amorphous SiO2 with 1.4 free OH per nm², reaction Si* + iPrOH(g) → Si(OiPr)* + H* (on O) at a top Si atom (originally bonded to 4 O), 1.45 nm² cell
functional: RPBE//r2SCAN+rVV10
remark: not checked against measurements; one patch of a glass that a learned potential made; the site is in a strained three-membered ring; the surface is metastable, as it has a lower form
reaction energy of the ligand's uptake: -0.71 eV

transition state of the gas-phase protolysis Ir(acac)(CO)2 + HN(CH3)2 → Ir(N(CH3)2)(CO)2 + Hacac, singlet path; Hacac: acetylacetone (enol), acac: acetylacetonate
functional: ωB97X-D3(BJ)
Ir-O distance (breaking bond): 2.10 Å
Ir-O Mayer bond order (breaking bond): 0.31
H-N distance (breaking bond): 2.30 Å
H-N Mayer bond order (breaking bond): 0.07
Ir-N distance (forming bond): 2.01 Å
Ir-N Mayer bond order (forming bond): 0.64

cubic rocksalt (B1) Al0.67Sc0.33N doped with germanium on 6.25% of the cation sites, charge-balanced by vacancies on 2.08% of the cation sites, zero external stress, random alloy modelled by one Al28Sc16Ge3N48 SQS
functional: r2SCAN+rVV10
effective coordination number of N: 5.6
mean bond length of N: 2.092 Å

a-InGaZnO (In:Ga:Zn = 1:3:2), Zn atom (neighbours O at 1.97, 1.98, 2.07 and 2.07 Å; nearest metal Zn at 3.04 Å; 2.32 Å from the defect) at an O vacancy (charge +1; the missing O was bonded to 1 In, 1 Ga and 2 Zn; nearest metals Ga at 1.6 Å, Zn at 1.9 Å, Zn at 2.3 Å, In at 2.7 Å and Ga at 3.5 Å)
functional: r²SCAN
remark: a learned potential made the glass; this form is never the stable one in HSE06
net s spin on the atom (in its PAW sphere): -0.001 electrons
net p spin on the atom (in its PAW sphere): -0.001 electrons
net d spin on the atom (in its PAW sphere): 0.003 electrons

a 6-atom Cu cluster on W(110), with half a layer of O in threefold hollows (2×1), lowest form found, unreacted with the surface
functional: RPBE
remark: the same calculation in r2SCAN+rVV10 missed its lab check; a larger cell may hold a lower, longer shape; rests on an intact structure that is metastable against reacting with the surface
binding energy per atom against isolated adatoms (positive if bound): 0.05 eV
energy to detach one atom as an isolated adatom: 0.03 eV
energy per atom relative to the bulk metal: 0.66 eV
binding energy per atom against free atoms (positive if bound): 2.38 eV
energy to split into adsorbed clusters of 3 and 3 atoms: -0.78 eV

the gas-phase ion-pair formation e⁻ + MoO2F2 → MoO2F⁺ + F⁻ + e⁻
functional: PBE0-D3(BJ)//ωB97X-D3(BJ)
remark: not checked against measurements
thermochemical threshold energy at 0 K: 11.92 eV

low-density a-InGaZnO4 model with ρ = 5.24 g·cm⁻³, Ga atom (bonded to 5 O; to 4 O without the defect; 3.78 Å from the defect) at an O vacancy (charge 0; the missing O was bonded to 2 In and 1 Zn; nearest metals In at 1.6 Å, In at 1.7 Å, Zn at 2.2 Å, Ga at 3.2 Å and Zn at 3.3 Å)
functional: HSE06 on r2SCAN geometries
remark: such values missed their lab check; a learned potential made the glass
quadrupole coupling C_Q of ⁷¹Ga: 19.0 MHz

amorphous Si3N4 with 4.3 NH2 and 4.3 NH per 100 Å² of surface, reaction [C4H7O2]* + HfCl4 → Cl* + [C4H7O2]HfCl3 at a full inhibitor layer of butanoic acid (bound by nPrCOOH + NH2* → C4H7O2* + NH3; 4.3 per nm²), less one molecule per cell,, simulation cell cross-section 1.16 nm²
functional: ωB97M-V//r2SCAN+rVV10
remark: not checked against measurements; an unconfirmed saddle; its edge-sharing tetrahedra may be unusually reactive; one patch of a glass that a learned potential made; the slab has a lower form
transition-state energy (relative to the separated reactants): 0.31 eV
activation barrier (from the adsorbed state): 1.97 eV

sapphire (aluminium oxide), phosphorus incorporated on the oxygen sublattice, neutral charge state with 1 unpaired electron
functional: HSE06
on-site force constant of P (softest direction): 9.3 eV/Å²
on-site force constant of P (intermediate direction): 28.0 eV/Å²
on-site force constant of P (stiffest direction): 39.5 eV/Å²

CHCHCHCHCHO adsorbed on the Co(0001) surface
functional: rev-vdW-DF2
net Bader charge on the adsorbate: -1.16 e
work function change on adsorption (one adsorbate per 0.85 nm²): -0.62 eV
highest harmonic wavenumber of the adsorbate: 3056 cm-1

gas-phase dissociative ionization e⁻ + AlMe2(OtBu) → AlMe2⁺ + OtBu + 2 e⁻
functional: r2SCAN-D4//ωB97X-D3(BJ)
remark: not checked against measurements
thermochemical threshold energy at 0 K: 11.07 eV

second transition state in the aqueous cleavage of the Si-H bond of Si(GeH3)2F-H (a cluster model of SiGe) by HF, 3 further explicit waters, etchant at 1 mol/L, associative path; at this point: Si-H breaks and H transfer
functional: B3LYP-D4/C-PCM
Si-H distance (bond to the leaving group): 1.787 Å
magnitude of the imaginary frequency: 998 cm-1

Hf(C2H5NO2)(OH)4(H2O) + C2H5NO2 = Hf(C2H4NO2)2(OH)2(H2O) + 2 H2O (aqueous), ligand, in any protonation state: glycinate
functional: PBE0-D3(BJ)/SMD//B3LYP-D4 with 12 explicit outer waters
remark: not checked against measurements, and ωB97M-V/SMD's mean absolute error on binding constants is 1.8 log units
log10 of the equilibrium constant at 25 °C: 3.4

fivefold-coordinated site on ScF3(100), reaction Sc* + 3 F* + 2 CH3OH(g) → Sc vacancy + ScF(OCH3)2(g) + 2 HF(g) at a top Sc atom (originally bonded to 5 F), 1.62 nm^2 surface supercell
functional: HSE06-D3(BJ)//r2SCAN+rVV10
remark: r2SCAN+rVV10 missed its lab check on which materials etch; the vacancy's form may be peculiar to r2SCAN+rVV10
overall reaction energy per atom removed: 6.80 eV

gas-phase reaction SbCl2(OSiMe3) → SbCl2 + OSiMe3
functional: PBE0-D3(BJ)
Sb-O distance to the leaving ligand in the reactant: 1.906 Å
total Wiberg-Mayer bond order to the leaving ligand: 0.81
relaxed force constant of the bond that breaks: 376 N/m
Bader charge on the leaving ligand in the reactant: -0.61 e
electronic dissociation energy to unrelaxed fragments: 374 kJ/mol

the third intermediate in the aqueous cleavage of the Si-O bond of SiF3-OSi(CH3)3 (a cluster model of a silylated oxide or low-k film) by HF with H3O⁺, 3 further explicit waters, etchant at 1 mol/L, its parts already together, associative path; at this point: adduct
functional: ωB97M-V/SMD//B3LYP-D4
Si-O Wiberg bond order (bond to the leaving group): 0.43
intrinsic atomic orbital charge on the central Si: 2.00 e
intrinsic atomic orbital charge on the leaving O: -0.81 e

amorphous In-Ga-Zn oxide (In:Ga:Zn = 2:1:3), Ga atom (with a share of the trapped electrons; neighbours O at 1.89, 1.93 and 1.96 Å; nearest metal In at 2.83 Å; 1.55 Å from the defect) at an O vacancy (charge 0; the missing O was bonded to 1 In, 2 Ga and 1 Zn; nearest metals Ga at 1.5 Å, In at 1.9 Å, Zn at 2.0 Å, Ga at 2.4 Å and In at 3.2 Å)
functional: LAK ΔSCF on r2SCAN geometries
remark: not checked against measurements; a learned potential made the glass
core-level Ga 2p binding-energy shift (relative to its element's mean in the defect-free film): -0.52 eV

indium monophosphide, interstitial nickel atom
functional: r2SCAN+rVV10
Bader charge of the Ni atom (defect charge +1): 0.20 e
Bader charge of the Ni atom (defect charge 0): 0.02 e

a shorted capacitor of polar (Pca21) Hf0.5Zr0.5O2 (001) between Mo(110) electrodes, 8 cation planes thick, ordered alloy, bcc Mo strained to fit the film, abrupt single-domain model, polarization counted from cubic fluorite, with 1 O added for each outermost cation at its top interface, polarized toward the top interface
functional: PBEsol on r2SCAN+rVV10 geometries
remark: not checked against measurements
shift of the top interface's electron barrier from the stoichiometric interface's: 0.15 eV

cubic boron nitride in F-43m, no. 216, interstitial zirconium diffusion, path: the lowest for long-range travel, charge +2
functional: HSE06
remark: not checked against measurements
lowest principal value of the saddle's elastic dipole less the ground state's orientation average (positive if it expands the crystal): -16.6 eV
middle principal value of the saddle's elastic dipole less the ground state's orientation average (positive if it expands the crystal): -6.9 eV
highest principal value of the saddle's elastic dipole less the ground state's orientation average (positive if it expands the crystal): 8.6 eV

monoclinic Hf0.5Zr0.5O2, space group P21/c, with Y on 12.5% and W on 6.25% of cation sites, zero external stress, random alloy modelled by one Hf13Zr13Y4W2O64 SQS
functional: r²SCAN
remark: not checked against measurements
shortest edge of the pseudocubic cell: 5.163 Å
middle edge of the pseudocubic cell: 5.222 Å
longest edge of the pseudocubic cell: 5.334 Å

tetragonal copper dialuminide in I4/mcm, no. 140, N at a vacancy trap on the Cu sublattice
functional: r2SCAN+rVV10 on rescaled r2SCAN geometries
remark: not checked against measurements
log10 of the vacancies per host atom needed to trap half of the N (100 °C): -4.4
log10 of the vacancies per host atom needed to trap half of the N (400 °C): -2.9
log10 of the vacancies per host atom needed to trap half of the N (800 °C): -2.2

surface-bound CH3C on the (111) facet of molybdenum, cell cross-section 1.2 nm^2
functional: rev-vdW-DF2
work function (8.3 per nm²): 3.18 eV
mean Bader charge per adsorbate (8.3 per nm²): -0.92 e

the reaction CH2CCH* → CH2CC* + H* on Cu(111)
functional: rev-vdW-DF2
remark: not checked against measurements
reaction energy (each species adsorbed separately): 0.39 eV

Ru(0001) with one hcp-bound O atom per four top-layer Ru atoms (2×2 periodicity), I atom (bonded to Hf, and to 3 Ru of the surface; one of 2 alike) of intact adsorbed HfI4, at a coverage of 0.99/nm²
functional: PBEsol ΔSCF on r2SCAN+rVV10 geometries
remark: not checked against measurements; partly dissociated, with a bond stretched by over 18%; a bond of the surface opens
core-level I 3d5/2 binding-energy shift (relative to I bonded to Hf in gaseous HfI4, after adding the adsorbate-free surface's work function): -0.93 eV

single Hf adatom on freestanding graphene with a four-atom hole (one C and its three neighbours) passivated by one H per rim atom (6 rim atoms), adsorption site, 74-atom periodic sheet
functional: r2SCAN+rVV10
work function (on the atom's side): 3.90 eV

an O dangling bond (backed by two Hf) with added H near the interface of amorphous HfO2 on monolayer WSe2, 1.6 Å into the amorphous HfO2 from interface 1
functional: HISS
remark: one site in one model; shallow levels aren't counted; a lower structure may be missing
stable charge across the gap of monolayer WSe2: 0.00 e

a vacancy of Mo in free-standing monolayer MoS2 (2H) under 2% biaxial tension
functional: HSE06
remark: a charge is only barely stable; such values missed their lab check
transition level above valence band (+1/0): 0.07 eV
transition level below conduction band (+1/0): 1.68 eV
transition level relative to the vacuum level (+1/0): -6.21 eV

amorphous HfO2 with 6.7 OH per nm², C atom (bonded to 3 H and N; one of 8 alike) of intact adsorbed Sn(NMe2)4, coverage 0.84 per nm²
functional: r2SCAN ΔSCF on r2SCAN+rVV10 geometries
remark: not checked against measurements; one small patch, and a learned potential made the glass; at best metastable, as a reacted form is lower; a bond of the surface opens
core-level C 1s binding-energy shift (relative to C bonded to 3 H and N in gaseous Sn(NMe2)4): -0.52 eV
initial-state part of the C 1s shift (relative to C bonded to 3 H and N in gaseous Sn(NMe2)4): 0.20 eV
final-state (screening) part of the C 1s shift (relative to C bonded to 3 H and N in gaseous Sn(NMe2)4): -0.72 eV

gaseous GeMe3I, name: iodotrimethylgermane
functional: ωB97M-V//ωB97X-D3(BJ)
remark: not checked against measurements; spin-contaminated; probably a little low, as the bonds to iodine come out too short
anion vertical detachment energy (the anion is in loosely held pieces): 3.32 eV

Si–O bond cleavage in Si(OSiH3)3-OH (a cluster model of SiO2) by H2PO4⁻ in aqueous solution, associative attack at 1 molar etchant, with 3 more water molecules included explicitly
functional: ωB97M-V/C-PCM//B3LYP-D4
remark: this method missed its lab check; the change with temperature is unreliable
log10 of the Eyring rate per bond in s⁻¹ (80 °C, 1 mol/L of etchant): 4.1
log10 of the Eyring rate per bond in s⁻¹ (160 °C, 1 mol/L of etchant): 3.7

the third transition state in the aqueous cleavage of the Si-F bond of Si(OH)3-F by water (helped by NH3), 3 further explicit waters, etchant at 1 mol/L, associative path; at this point: Si-F breaks
functional: B3LYP-D4/C-PCM
Si-F distance (bond to the leaving group): 2.308 Å
magnitude of the imaginary frequency: 167 cm-1